compound & symmetry & system & method & result \\
\hline
MnAu6Zn & P6/mmm & - & DFT (r2SCAN) & ΔH_f -0.05 eV/atom \\
spinel cobalt ferrite & - & - & PBEsol+DMFT at 600 K & proportion of states on the magnetic ions at that gap's poorer edge 40 % \\
monoclinic Nb2O7Si & P2, no. 3 & - & r2SCAN+rVV10 & ΔH_f -2.95 eV/atom \\
orthorhombic Mn2Se4Ti & Cmmm, no. 65 & - & DFT (r2SCAN) & maximum local magnetic moment 4.33 μB; μ_0M 0.00 T; energy of the lowest non-ferromagnetic order relative to the ferromagnetic state -41 meV per magnetic atom \\
(101) tetragonal K2Na7Sb3 surface & I4/mmm, no. 139 & - & DFT (r2SCAN) & specific surface energy 0.38 J/m^2 \\
triclinic Ba2O5Ta & P1, no. 1 & - & DFT (r2SCAN) & mean atomic volume 16.6 A^3/atom \\
triclinic Mg3O5Se & P-1, no. 2 & - & r2SCAN+rVV10 & calculated density 4.10 g/cm3; energy above the lowest-energy combination of other phases 62 meV atom⁻¹; atomization energy per atom 4.79 eV/atom \\
ZrMnSi2 & Immm & - & DFT (r2SCAN) & calculated band gap 0.00 eV \\
tetragonal CdNa2O4Si & I-42m, no. 121 & - & the RPA on the volume (on PBEsol's orbitals) & V_RPA 13.60 A^3/atom \\
Ti7Ge & Pmmn & - & DFT (r2SCAN) & ΔH_f -0.21 eV/atom \\
triclinic I6PdSe2 & P-1, no. 2 & - & optB86b-vdW & net magnetization 0.00 μB/atom \\
trigonal B2MnO8Si2 & P-3c1, no. 165 & double counting: following, bands: pbesol, kelvin: 600 & PBEsol+DMFT at 600 K, paramagnetic & E_g (DMFT, paramagnetic) 6.8 eV; largest long-lived local moment of the paramagnet along a single axis from dynamical mean-field theory 4.90 μB; largest equal-time local moment ⟨m_z²⟩^(1/2) from dynamical mean-field theory (DMFT) 4.91 μB \\
triclinic Ir2Te6W & P-1, no. 2 & - & r2SCAN+rVV10 & ΔH_f -0.24 eV/atom \\
Mg7Mo2O10 & C2 & - & r2SCAN+U & bulk modulus 138 GPa \\
HfAsTe & Immm & - & DFT (r2SCAN) & bulk modulus 71 GPa \\
ilmenite-type calcium metaplumbate & - & - & r2SCAN+rVV10 & net magnetization 0.00 μB/atom \\
trigonal Te6TiZn2Zr & P-3m1, no. 164 & - & r2SCAN+rVV10 & calculated density 5.86 g/cm3; energy above the lowest-energy combination of other phases 128 meV atom⁻¹; atomization energy per atom 3.58 eV/atom; N(E_F) 0.35 per eV per atom \\
tetragonal lithium perrhenate & P42/mnm, no. 136 & - & DFT (r2SCAN) & net magnetization 0.00 μB/atom \\
LaGe3N5 & Pna21 & - & DFT (r2SCAN) & calculated density 5.90 g/cm3; atomization energy per atom 4.94 eV/atom \\
orthorhombic GaLaS5Sr2 & Pnma, no. 62 & - & PET-MAD, harmonic, on a structure that the potential relaxed and DFT didn't & frequency of the softest zone-centre optic mode with a machine-learning interatomic potential (negative when imaginary) 43 1/cm; ω_max(Γ) (MLIP, no LO-TO splitting) 416 1/cm; minimum phonon frequency over cell-doubling q-points with a machine-learned interatomic potential (negative values denote imaginary frequencies) 30 1/cm; most negative phonon frequency (MLIP, 0 if no imaginary modes) 0 1/cm; phonon ω_max (MLIP) 423 1/cm; mean phonon frequency ⟨ω⟩ (MLIP) 169 1/cm \\
(001) tetragonal AlCu3Te4 surface & I-42m, no. 121 & - & r2SCAN+rVV10 & vacuum work function 5.44 eV \\
monoclinic CuF8W & C2/c, no. 15 & - & r2SCAN+rVV10 & mean atomic volume 12.2 A^3/atom \\
Fe3Ir4Si & R-3m & - & DFT (r2SCAN) & maximum local magnetic moment 3.05 μB; μ_0M 0.00 T; abs(P(E_F)) 0.00 %; energy of the lowest non-ferromagnetic order relative to the ferromagnetic state -104.8 meV per magnetic atom \\
monoclinic Bi2SbSe5 & C2/m, no. 12 & - & r2SCAN+rVV10 & ΔH_f -0.33 eV/atom \\